Rb4Fe16GeTe19 [C2] / r2SCAN / net magnetic moment: 0.0 μB per atom
K6Tl2TaNbO6F6 [Amm2] / r²SCAN+rVV10 / net magnetic moment: 0.0 μB per atom
Li2Hf4Te9 [P321] / r²SCAN+rVV10 / net magnetic moment: 0.0 μB per atom
LiAu7 [I4/mmm] / r2SCAN / net magnetic moment: 0.0 μB per atom
ScSCl [Pmmn] / r²SCAN+rVV10 / net magnetic moment: 0.0 μB per atom
Fe12O13 [P1] / r²SCAN+U+rVV10 / net magnetic moment: 0.0 μB per atom
CsTi2OTe2 [P4/mmm] / r2SCAN / net magnetic moment: 0.0 μB per atom
CaSc8SiS10 [P-1] / r2SCAN / net magnetic moment: 0.0 μB per atom
Y5Ni8Cu4 [Imm2] / r2SCAN / net magnetic moment: 0.0 μB per atom
Na2Tl2V2O7 [P-3] / r2SCAN / net magnetic moment: 0.0 μB per atom
La8ZnGa16O35 [C2/m] / HSE06 / net magnetic moment: 0.0 μB per atom
Fe2In2O7 [Fd-3m] / r2SCAN / net magnetic moment: 0.0 μB per atom
cubic Y2O3 [Ia-3] / HSE06 / net magnetic moment: 0.0 μB per atom
Cs5Na24 [I-43m] / r2SCAN / net magnetic moment: 0.0 μB per atom
CsHf12B27 [P-3m1] / r2SCAN / net magnetic moment: 0.0 μB per atom
Al2O3 [Imma] / HSE06 / net magnetic moment: 0.0 μB per atom